Simulation summary

Task: estimate the r2SCAN+rVV10 result for the potassium platinum antimonide KPtSb₂ (space group Cmcm, #63).
Answer: shear modulus 22 GPa and Young's modulus 60 GPa

Task: estimate the r2SCAN+rVV10 result for the gold scandium sulfide AuScS₂ (space group R3̄m, #166).
Answer: shear modulus 17 GPa and Young's modulus 48 GPa

Q: What does r2SCAN meta-GGA give for the cesium cobalt oxide CsCo₃O₆ (space group C2/m, #12)?
A: The shear modulus is 31 GPa and the Young's modulus is 82 GPa.

Task: estimate the r2SCAN+rVV10 result for GdThTe6 (space group Amm2).
Answer: shear modulus 23 GPa and Young's modulus 59 GPa

Task: estimate the r2SCAN+rVV10 result for Sr₄BiAsO (space group I4mm, #107).
Answer: shear modulus 30 GPa and Young's modulus 74 GPa

Task: estimate the r2SCAN meta-GGA result for Yb3PbO (space group Pm-3m).
Answer: shear modulus 49 GPa and Young's modulus 118 GPa

Task: estimate the DFT (PBEsol) result for the zirconium titanium nitride ZrTi₄N (space group C2/c, #15).
Answer: shear modulus 63 GPa and Young's modulus 163 GPa

As measured, BAs (F-43m) has a shear modulus of 128 GPa (cubic) and a Young's modulus of 388 GPa (cubic, single crystal).
Q: What does r2SCAN+rVV10 give for cubic BAs?
A: The shear modulus is 138 GPa and the Young's modulus is 313 GPa.

Task: estimate the r2SCAN meta-GGA result for CaAuBi (space group F-43m).
Answer: shear modulus 28 GPa and Young's modulus 71 GPa

Q: What does DFT (PBEsol) give for W8Cr (space group I4/mmm)?
A: The shear modulus is 152 GPa and the Young's modulus is 392 GPa.

Task: estimate the r2SCAN+U result for Sr₄Ca₃HgCo₄(PO₄)₈ (space group P1, #1).
Answer: shear modulus 38 GPa and Young's modulus 98 GPa

Task: estimate the DFT (PBEsol) result for TiNbFe4 (space group P-3m1).
Answer: shear modulus 103 GPa and Young's modulus 267 GPa

Q: What does r2SCAN meta-GGA give for Mo2NiB2 (space group Immm)?
A: The shear modulus is 195 GPa and the Young's modulus is 486 GPa.

Task: estimate the r2SCAN+rVV10 result for LuSc₂ intermetallic (space group Cmcm, #63).
Answer: shear modulus 37 GPa and Young's modulus 91 GPa

Q: What does r2SCAN+rVV10 give for the indium aluminum telluride InAlTe₃ (space group Cc, #9)?
A: The shear modulus is 16 GPa and the Young's modulus is 39 GPa.

Q: What does r2SCAN meta-GGA give for the yttrium cadmium germanide Y₂CdGe₂ (space group Cmmm, #65)?
A: The shear modulus is 44.7 GPa and the Young's modulus is 110 GPa.